Simulation summary

1. HBr-adsorbed a-InGaZnO4 (12.0 HBr/nm², initially bare surface), 1.16 nm² supercell: r2SCAN+rVV10 (remark: a rebuilt layer, which a real surface needn't reach; from a provisional projection; one patch of a glass that a learned potential made) pre-modification mean ICOHP of the back bonds to O that survive, at surface Ga that becomes bonded to 1 added Br -5.67 eV, final-state average ICOHP of the unbroken back bonds to O of surface Ga atoms having 1 added Br neighbours -5.54 eV
2. initially clean α-Al2O3(0001) after 1:2 replacement of oxygen by fluorine (7.3 O nm⁻² replaced), 1.37 nm² supercell: r2SCAN+rVV10 (remark: a rebuilt layer, which a real surface needn't reach; from a provisional projection) pre-modification mean ICOHP of the back bonds to O that survive, at surface Al that becomes bonded to 1 added F -4.73 eV, final-state average ICOHP of the unbroken back bonds to O of surface Al atoms having 1 added F neighbours -4.83 eV
3. hydroxylated monoclinic HfO2(001), with 7.6 bridging OH per nm², after replacing 5.7 OH per nm² by Br, 1.05 nm² cell: r2SCAN+rVV10 (remark: from a provisional projection) pre-modification mean ICOHP of the back bonds to O that survive, at surface Hf that becomes bonded to 1 added Br -4.53 eV, final-state average ICOHP of the unbroken back bonds to O of surface Hf atoms having 1 added Br neighbours -4.96 eV